Simulation summary

## free-standing puckered SnSe ML with C at one Se site
rev-vdW-DF2 results
remark: its spin or shape changed in this method; an unsure charge correction; such values missed their lab check
transition level above valence band (0/-2): 0.55 eV
transition level below conduction band (0/-2): 0.46 eV
transition level relative to the vacuum level (0/-2): -3.98 eV

## SiF2/Mo(321) adsorption system
rev-vdW-DF2 results
remark: this method missed its lab check on binding energies
harmonic free energy of adsorption at 10 Pa (200 °C): -1.67 eV
harmonic free energy of adsorption at 10 Pa (300 °C): -1.42 eV
harmonic free energy of adsorption at 10 Pa (400 °C): -1.17 eV

## dissociation of gaseous Sn(OAc) into Sn and OAc
ωB97M-V//ωB97X-D3(BJ) results
remark: not checked against measurements; an atom's spin-orbit lowering may be too small
bond dissociation energy at 0 K: 4.10 eV

## amorphous SiO2 with 4.1 OH per nm², C atom (in a molecule with no bond to the surface; bonded to H, 2 C and Ru; one of 5 alike) of intact adsorbed RuCpEt(CO)2, coverage 0.69 per nm²
PBEsol ΔSCF on r2SCAN+rVV10 geometries results
remark: its lab check passed, but had no case like this; one small patch, and a learned potential made the glass; the surface is metastable, as it has a lower form
core-level C 1s binding energy (from the vacuum level of the adsorbate-free surface, calibrated to one measured line): 290.28 eV